Computed values

| formula | system | functional | remark | result |
|---|---|---|---|---|
| α-quartz SiO₂(0001) with 9.7 Q2 silanols (OH groups) per nm² | etch step (*O)2Si(OH)2 + HF(g) → (*O)2SiF(OH) + H2O(g) (HF replacing OH, with a neighbouring group of the surface as the proton's relay), surface area of 1.44 nm² per cell | ωB97M-V//r²SCAN+rVV10 | r2SCAN+rVV10 missed its lab check on barriers; a lower path may exist | Ea from the adsorbed state 1.31 eV; apparent activation barrier relative to the separated reactants 0.85 eV; reverse activation barrier relative to the adsorbed products 1.31 eV |
| Si(100)-(2×1), with one H on each dimer atom | etch step (*Si)2(*SiH)SiF + H2O(g) → (*Si)2SiF(OH) + *SiH2 (H2O breaking the Si-Si dimer bond), 1.18 nm² cell | ωB97M-V//r²SCAN+rVV10 | r2SCAN+rVV10 missed its lab check on barriers | Ea from the adsorbed state 1.16 eV; apparent activation barrier relative to the separated reactants 0.86 eV; barrier height for the reverse reaction 2.09 eV; overall activation barrier (maximum energy increase from any state to a subsequent one) 1.16 eV |